Simulation summary

[r²SCAN] Pd₃SrSi₂ [Imma, orthorhombic]: volume = 18 Å³/atom
[r²SCAN] Cu₂GeO₄ [I-42m, tetragonal]: calculated band gap = 0.8 eV
[HSE06] Ac3SnS3 [R32]: calculated band gap = 0.5 eV
[HSE06] norbergite-type Fe₃BO₆: largest atomic moment = 3.92 μB, magnetisation = 0.00 T, lead of parallel spins over the best other order = -193 meV per magnetic atom
[the learned potential PET-OMATPES, at its own relaxed structure and not DFT's] V₅K₄O₁₄ [C2, monoclinic]: volume in a learned potential, at its own relaxed structure = 16.79 Å³ per atom, formation energy in a learned potential, at its own relaxed structures = -2.483 eV per atom, energy above rivals in a learned potential, at its own relaxed structures = 36 meV per atom
[r2SCAN+rVV10] Rb₄OIBr [I4mm, tetragonal]: net moment = 0.0 μB/atom
[HSE06] AgBaF₄ [I4/mcm, tetragonal]: calculated band gap = 3.1 eV
[r2SCAN+D4] ZrCl₃ (zirconium trichloride) [P6₃/m, hexagonal]: density = 2.95 g/cm³, energy above competing phases = 70 meV/atom, states at Fermi level = 0.14 per eV per atom; vs expt.: ZrCl3 (phase not stated): density = 3 g/cm³ (291 K)
[r2SCAN+U] CuZnFe4O8 [Cm]: largest atomic moment = 4.00 μB, magnetisation = 0.00 T, lead of parallel spins over the best other order = -2 meV per magnetic atom; vs expt.: Cu0.5Zn0.5Fe2O4 (alloy, Fd-3m): saturation moment per atom = 0.671 μB
[r²SCAN] Ni7Pd [P4/mmm]: net moment = 0.7 μB/atom
[r²SCAN] CrAsO₃ (chromium(III) arsenite) [Pnma, orthorhombic]: net moment = 0.0 μB/atom
[r2SCAN+U] NiAgF₃ [Cmcm, orthorhombic]: largest atomic moment = 1.74 μB, magnetisation = 0.00 T, lead of parallel spins over the best other order = -13.7 meV per magnetic atom
[r²SCAN] Pa₂C₂Te [P-3m1, trigonal]: volume = 20 Å³/atom
[r²SCAN] Li3ScIrO6 [C2]: energy of formation = -2.0 eV/atom
[r²SCAN] Ir₅FeMg₂B₂ [P4/mbm, tetragonal]: net moment = 0.0 μB/atom
[HSE06] Ac₂CaGeO₆ [R-3, rhombohedral]: volume = 14 Å³/atom
[PBE] Si₂ON₂ (disilicon dinitride oxide) [Pbca, orthorhombic]: net moment = 0.0 μB/atom
[r2SCAN+rVV10] Os₃U₃Sb₄ [I-42d, tetragonal]: energy of formation = -0.2 eV/atom
[r2SCAN+rVV10] KHSeO3 [P-1]: density = 3.38 g/cm³, energy above competing phases = -26 meV/atom, cohesive energy = 3.75 eV/atom
[PBE] IrTaSi [Pnma, orthorhombic], no spin: energy of formation = -0.8 eV/atom
[r²SCAN] Pb₄AgCs₃ [Pmmn, orthorhombic]: net moment = 0.0 μB/atom
[PBE] GaAgSeS [Cc, monoclinic]: energy of formation = -0.5 eV/atom
[HSE06] PbICl (lead chloride iodide) [P4/nmm, tetragonal]: calculated least direct gap = 3.50 eV
[r²SCAN] AlNiTh [P-62m, hexagonal]: volume = 19 Å³/atom